Within DFT (PBEsol), a neutral vacant tellurium site (site 2 of 3) in Zn8SSe4Te3 (space group Pm) (32 atoms per supercell) is found to have a calculated widest gap near the Fermi level of 0.527 eV and a calculated gap between filled and empty levels of 0.527 eV.